First-principles data

PBE0-D3(BJ)//ωB97X-D3(BJ) gives the gas-phase dipolar dissociation e⁻ + Hf(NCO) → Hf⁺ + NCO⁻ + e⁻ (remark: not checked against measurements; an atom's spin-orbit lowering may be too small) a thermochemical threshold energy at 0 K of 8.40 eV.